Simulation summary

TaIr (space group Pmma), Nb_{Ir} defect (site 1 of 2), site fraction 1/12
functional: HSE06 hybrid DFT
density of states within about 0.4 eV of the Fermi level: 0.592 states/eV per atom

LuScGe2 (space group Pm)
functional: DFT (PBEsol)
density of states within about 0.4 eV of the Fermi level: 0.479 states/eV per atom
shear modulus (Hill average): 61.54 GPa
Young's modulus (Hill average): 152.0 GPa
energy of mixing from ScGe and LuGe in the Cmcm structure: 8.405 meV/atom
Poisson's ratio (Hill average): 0.235
longitudinal speed of sound in a polycrystal: 4.781 km/s

MgYPt6 (space group P4/mmm), Y_{Pt}^{0} defect (next to 4 Mg and 8 Pt), 32-site supercell
functional: OFR2
density of states within about 0.4 eV of the Fermi level: 0.617 states/eV per atom

La3InO3 (space group C2/m), V_{O}^{0} defect (site 2 of 3), 28-site supercell
functional: DFT (PBEsol)
remark: doubtful: it relaxed to a cell whose proportions differ from the given one's by over 8%
density of states within about 0.4 eV of the Fermi level: 0.339 states/eV per atom

D019 WCo3 (space group P63/mmc)
functional: optPBE-vdW
density of states within about 0.4 eV of the Fermi level: 0.866 states/eV per atom
spin polarisation near the Fermi level: -4.72 %
largest spin moment on one atom: 0.345 μB

RhCoNi4Al6 (space group Pmm2)
functional: r2SCAN meta-GGA
density of states within about 0.4 eV of the Fermi level: 0.399 states/eV per atom
spin polarisation near the Fermi level: -7.72 %
largest spin moment on one atom: 1.099 μB

La3YPt8 (space group Cm), Ni_{Pt} defect (site 1 of 4), site fraction 1/24
functional: r2SCAN meta-GGA
density of states within about 0.4 eV of the Fermi level: 0.482 states/eV per atom

TiIrSi (space group Pnma), Li_{Ti} defect, site fraction 1/8
functional: r2SCAN meta-GGA
density of states within about 0.4 eV of the Fermi level: 0.558 states/eV per atom

NbW4S10 (space group Cm), V_{S}^{0} defect (site 3 of 10), 30-site supercell
functional: r2SCAN+D3(BJ)+SOC
density of states within about 0.4 eV of the Fermi level: 0.237 states/eV per atom

Sn7Ge6Si3 (space group P3m1)
functional: r2SCAN meta-GGA
density of states within about 0.4 eV of the Fermi level: 0.128 states/eV per atom

Sr3Cu4Al2 (space group C2/m), Y_{Sr} defect (15-fold site), site fraction 1/9
functional: HSE12
density of states within about 0.4 eV of the Fermi level: 0.359 states/eV per atom

Ti2Co3NiSi4 (space group C222)
functional: DFT-LDA
density of states within about 0.4 eV of the Fermi level: 0.699 states/eV per atom

Ir2ZnAl (space group P4/mmm), neutral Al-on-Zn antisite, 32-atom cell
functional: r2SCAN+D3(BJ)-ATM
density of states within about 0.4 eV of the Fermi level: 0.227 states/eV per atom

TiNi3Si8 (space group R-3m), Co_{Ni} defect (site 2 of 2), site fraction 1/12
functional: HSE06 hybrid DFT
density of states within about 0.4 eV of the Fermi level: 0.260 states/eV per atom

Zr3CoPtNiAl3 (space group P3), Al_{Zr}^{0} defect, 27-site supercell
functional: DFT (PBEsol)
density of states within about 0.4 eV of the Fermi level: 0.515 states/eV per atom

Sc4CN (space group P2/m), N_{i}^{0} defect, 24-site supercell
functional: DFT (PBEsol)
density of states within about 0.4 eV of the Fermi level: 0.756 states/eV per atom

Al2AsSb (space group Cm)
functional: HISS
density of states within about 0.4 eV of the Fermi level: 0.219 states/eV per atom

PtCu2Al (space group I-4m2)
functional: HISS
density of states within about 0.4 eV of the Fermi level: 0.259 states/eV per atom

Ca2Ru3CoGe4 (space group P-4m2), Co_{Ru}^{0} defect (site 2 of 3), 30-site supercell
functional: DFT (PBEsol)
density of states within about 0.4 eV of the Fermi level: 0.585 states/eV per atom

Au2CuSn (space group R3m), Pt_{Au} defect (10-fold site), site fraction 1/16
functional: HSE06 hybrid DFT
density of states within about 0.4 eV of the Fermi level: 0.261 states/eV per atom

Ta2PdC (space group R-3m), V_{Pd}^{0} defect, 28-site supercell
functional: HSE06 hybrid DFT
density of states within about 0.4 eV of the Fermi level: 0.426 states/eV per atom

tistarite (dititanium trioxide)
functional: MS0
remark: doubtful: the average over energy may be far from the value at the Fermi level itself, and can even change the other way
density of states within about 0.4 eV of the Fermi level: 0.432 states/eV per atom

PtAu2 (space group I4/mmm), neutral Au interstitial, 27-atom cell
functional: r2SCAN meta-GGA
remark: doubtful
density of states within about 0.4 eV of the Fermi level: 0.524 states/eV per atom

melanothallite (Cu2OCl2)
functional: DFT (PBEsol)
density of states within about 0.4 eV of the Fermi level: 0.682 states/eV per atom

Pd3NiSe6 (space group R3), Br_{Se} defect (site 1 of 2), site fraction 1/24
functional: DFT (PBEsol)
remark: doubtful
density of states within about 0.4 eV of the Fermi level: 0.496 states/eV per atom

CaPt3B (space group P-31m)
functional: r2SCAN meta-GGA
density of states within about 0.4 eV of the Fermi level: 0.282 states/eV per atom

Hf3Ti2Se9Te (space group P3m1), H_{i}^{0} defect, 45-site supercell
functional: rVV10
density of states within about 0.4 eV of the Fermi level: 0.320 states/eV per atom

Ta4MoSi3C8 (space group P3m1)
functional: DFT-LDA
density of states within about 0.4 eV of the Fermi level: 0.435 states/eV per atom

Zr3TaSe7Te (space group Cm)
functional: HSE06+D3(BJ)
density of states within about 0.4 eV of the Fermi level: 0.255 states/eV per atom

SnGe4Si9 (space group R3m), V_{Si}^{0} defect (site 3 of 9), 42-site supercell
functional: r2SCAN meta-GGA
remark: doubtful: a label or description may not fit the structure that was computed
density of states within about 0.4 eV of the Fermi level: 0.140 states/eV per atom

Pd4CuGaAs (space group P4/mmm), Pd_{Ga}^{0} defect, 28-site supercell
functional: r2SCAN meta-GGA
density of states within about 0.4 eV of the Fermi level: 0.341 states/eV per atom

Hf3PdNiAuAl3 (space group P3)
functional: DFT-LDA
density of states within about 0.4 eV of the Fermi level: 0.549 states/eV per atom